When AgYSe$_{2}$ (space group P3m1) is calculated with SevenNet-l3i5 (machine-learned potential), the incompressibility is 40 GPa.

When Ba3WSe6 (space group Fm-3m) is calculated with r2SCAN, the ΔH$_{f}$ is -1.3 eV per atom.

We ran PBE on WTiO$_{4}$ (space group Cmmm) (+2% biaxial strain parallel to (010)) and found that its volume per atom is 11 Å³/atom.

We ran PBEsol on CuFeRh$_{2}$F$_{12}$ (space group P-1) and found that its highest spin magnetic moment among all atomic sites is 3.993 μB.

We ran PET-MAD-S 1.6+D3(BJ) (machine-learned potential) on ordered CsCdCl$_{1.5}$Br$_{1.5}$ (space group Pmm2) and found that its volume per atom is 31 Å³/atom.

When RbNbO$_{3}$ (space group Amm2) (using the KNbO$_{3}$ cell parameters) is calculated with HSE06, the computed minimum vertical band gap is 4.154 eV.

We ran PET-OMat-S (machine-learned potential) on Pb2AsVO6 (space group P4/mmm) and found that its volume per atom is 12 Å³/atom.

When WSi$_{3}$C$_{4}$ (space group P3m1) is calculated with r2SCAN, the volume per atom is 11 Å³/atom.

We ran PET-OMat-S (machine-learned potential) on MoNb (space group P4/mmm) and found that its min. optical phonon freq. at Γ (imag. as negative) is 99.54 cm^-1.

When SnSi$_{5}$ (space group P2$_{1}$/m) is calculated with r2SCAN, the shortest bond length from Si to its first coordination sphere is 2.340 Å and the maximum distance from Si to its first-shell neighbors is 2.596 Å.

We ran PBEsol on RuCuAl$_{4}$ (space group P4/mmm) and found that its volume per atom is 16 Å³/atom.

When ordered In$_{0.5}$Al$_{0.5}$N (space group P3m1) is calculated with PBE+D3(BJ), the volume per atom is 13 Å³/atom.